Crystal & Symmetry & Method & Largest on-site spin moment (sphere-integrated) [μB] \\
\hline
FeAuBr₃Cl & P1 & r²SCAN+U+rVV10 & 3.80 \\
K₂Bi₂US₆ & C2/m & r²SCAN+rVV10 & 1.91 \\
FrGdSe₂ & R3̄m & r²SCAN+rVV10 & 6.99 \\
BaBiCoO₄ & P1̄ & r²SCAN+U & 2.73 \\
Ca₃CoGa₃ & C2/m & DFT-r2SCAN & 1.56 \\
FeCoRhIr & Pmmm & DFT-r2SCAN & 3.28 \\
Nb2FeP & P21/m & DFT-r2SCAN & 1.80 \\
Ba3Np2PuO9 & P-3m1 & r²SCAN+U & 3.55 \\
Ba₃Ag₂PuO₉ & P3̄m1 & DFT-r2SCAN & 1.25 \\
Tl₂MnScO₆ & P1 & DFT-r2SCAN & 3.22 \\
Sc₄FeRu₃ & I4/mmm & DFT-r2SCAN & 2.74 \\
VCrC & P3m1 & DFT-r2SCAN & 0.74 \\